Calculated properties

α-cristobalite SiO2(101) with 4.9 single silanols per nm², C atom (in C4H10AlO4; bonded to 3 H and O) of the adsorbed product of the step O-AlMe(OiPr)* + O3 → O-Al(OiPr)(OOOMe)* (earlier: AlMe2(OiPr) monomer binds at O-H and loses Me as CH4), coverage 0.61 per nm² / HSE06 ΔSCF on r²SCAN+rVV10 geometries (remark: its lab check passed, but had no case like this; the product may have lower forms) / core-level C 1s binding energy (from the vacuum level of the adsorbate-free surface, calibrated to one measured line) 292.70 eV